rev-vdW-DF2//r²SCAN+rVV10 run on AlMe3 adsorbed on amorphous HfO2 with 6.7 OH per nm², associative (non-dissociative) adsorption at 0.84 nm⁻² (remark: not checked against measurements; one small patch, and a learned potential made the glass; counts from the monomer, though the vapour can be largely dimers; a bond of the surface opens) finished: adsorption energy (negative if bound) = -1.45 eV
r²SCAN+rVV10 run on bis(N,N'-diisopropylacetamidinato)cobalt adsorbed on hydroxylated α-Al2O3(0001), with 15.3 bridging OH per nm², coverage 0.73 per nm², intact (remark: not checked against measurements) finished: adsorption energy (negative if bound) = -1.28 eV
optB88-vdW//rev-vdW-DF2 run on cyclo-CH(CH2CH3)CH2CH2CH2CH2CH2 adsorption structure on Mo(321) (remark: the same calculation in rev-vdW-DF2 missed its lab check) finished: adsorption energy E_ads (negative = bound) = -1.02 eV, formation energy ΔEf with respect to gaseous CH4 and H2 = 3.99 eV
rev-vdW-DF2 run on MeNH2 adsorbed on bare Co(0001), associative (non-dissociative) adsorption at 1.19 nm⁻² (remark: the same calculation in r2SCAN+rVV10 missed its lab check) finished: adsorption energy (negative if bound) = -1.07 eV